Calculated properties

hybrid DFT (HSE06) predicts that the (11-20) surface of La2Zr3Zn2 (space group R3m) (12.7 Å film) has a computed bandgap energy of 0.00 eV.
DFT (r2SCAN) gives a (100) slab of Ti4NbGa3 (space group I4/mmm, no. 139) (4.4 Å film) a surface energy of 1.77 J m⁻².
DFT (PBEsol) gives a (10-10) slab of Ru2Rh (space group P-3m1, no. 164) (9.3 Å film) a work function of 4.98 eV.
hybrid DFT (HSE06) gives Mn3SnC (space group Cmcm, no. 63) (remark: doubtful: it relaxed to a cell whose proportions differ from the given one's by over 8%) a net spin moment of 2.38 μB per atom. When Mn3SnC (perovskite, Pm-3m) is measured, the saturation moment per atom is 0.42 μB (ferromagnetic, per Mn atom).
DFT (PBEsol) gives rock-salt plutonium monoantimonide a density of electronic states g(E) within roughly 0.4 eV on either side of the Fermi level of 3.581 states/eV per atom, a spin polarization near EF of 94.39 % and a maximum site-projected spin moment of 4.844 μ_B. When it is measured, the ordered moment is 0.63 μB (for Pu).
r2SCAN+SOC gives the I_Se defect in Cu2HgGeS3Se (space group Cm, no. 8) (1 in 4) (remark: doubtful: it includes the strain energy of another functional's geometry) a substitution energy of 1.20 eV.
DFT (PBEsol) predicts that N substituting for O (site 1 of 3) in CsNbP2O8 (space group C2/m) (1 in 24) has a total magnetic moment per cell of 1 μ_B and a maximum site-projected spin moment of 0.403 μ_B.
DFT (PBEsol) gives the V_Zn× defect in Y2CoZn (space group P4/mmm, no. 123) (32-atom cell) a density of electronic states g(E) within roughly 0.4 eV on either side of the Fermi level of 0.777 states/eV per atom, a spin polarization near EF of -5.90 %, a total magnetic moment per cell of 3.91 μ_B and a maximum site-projected spin moment of 0.805 μ_B.
HSEsol gives a (11-20) slab of MgCu2Se2 (space group R-3m, no. 166) (11.7 Å film) (remark: doubtful: it includes the strain energy of another functional's geometry) a surface energy of 0.55 J m⁻².
hybrid DFT (HSE06) predicts that the (100) surface of BaAg2In2 (space group P4/nmm) (9.5 Å film) has a density of electronic states g(E) within roughly 0.2 eV on either side of the Fermi level of 0.625 states/eV per atom.
HSEsol predicts that a (100) slab of CoTi2Si2 (space group P4/mbm, no. 127) (8.8 Å film) (remark: doubtful: it includes the strain energy of another functional's geometry) has a surface energy of 2.76 J m⁻².
r2SCAN+D3(BJ) gives BaBi2O4 (space group C2/m, no. 12) a formation energy from the elements of -1.89 eV atom⁻¹.